Simulation summary

At the GGA-PBEsol level, ordered AlSb₀.₇₅As₀.₂₅ in R3m (remark: without LO-TO splitting) shows a highest Γ-point phonon frequency of 353 cm⁻¹. According to GGA-PBEsol, B3 AlP (uniaxial [001] strain of +1%) has a mass density of 2.343 g/cm³, a mean nearest-neighbour distance of 2.372 Å, a smallest first-neighbour distance of aluminum of 2.372 Å, a longest center-to-vertex distance in the Al coordination polyhedron of 2.372 Å and an average lateral strain of -0.337 %. In experiments on unstrained AlP (zincblende, F-43m), the density is 2.401 g/cm³.